r2SCAN+U gives Ca1 Mn2 O8 Sr3 (001) in #99 (O termination above Sr, MnO2 and Sr, from the bulk band edges) an electron affinity of 2.57 eV.
r2SCAN+U gives the (20-1) surface of KNiGa2(PO4)3·2H2O in C2/c (ending in O over O, O and O, from the bulk band edges) an electron affinity of 3.24 eV.
HSE06 predicts that the (101) surface of Sr4SeS3 in C2/m (ending in Sr4SeS3 over Sr4SeS3, from the bulk band edges) has an electron affinity of 1.82 eV.
HSE06 predicts that alpha-gallium(III) nitride (21-30) (GaN termination above GaN, from the bulk band edges) has an electron affinity of 3.25 eV. Experimentally, GaN (P63mc) has an electron affinity of 4.1 eV.
r²SCAN gives Fe1 S1 Se1 (001) in #31 (S termination above Fe, from the bulk band edges) an electron affinity of 4.76 eV.
HSE06 gives Cu1 F1 Se1 Sr1 (102) in #129 (CuF termination above SrSe, from the bulk band edges) an electron affinity of 1.79 eV.
r²SCAN predicts that Ca2 Li4 Mg1 N6 Si2 (001) in #12 (Li2Si termination above N, from the bulk band edges) has an electron affinity of -0.19 eV.
r2SCAN+U predicts that gamma-manganese dioxide (001) in #12 (O termination above Mn, from the bulk band edges) has an electron affinity of 6.63 eV. Experiment gives MnO2 (β, P42/mnm) an electron affinity of 5.29 eV (pyrolytic, high vacuum after heat treatment).
r2SCAN+rVV10 gives the (001) surface of Ba8AgBi5 in I-4 (ending in half a plane of Ag over 2 Ba, from the bulk band edges) an electron affinity of 2.27 eV.
HSE06 gives La1 O12 Y7 (011) in #15 (3 O termination above 6 O, from the bulk band edges) an electron affinity of 1.09 eV.
r²SCAN predicts that the (010) surface of BiScO3 in C2/m (ending in BiScO3 over BiScO3, from the bulk band edges) has an electron affinity of 2.30 eV.
HSE06 predicts that the (10-12) surface of Ca6MnN5 in P63/mcm (ending in Ca over N, from the bulk band edges) has an electron affinity of 0.56 eV.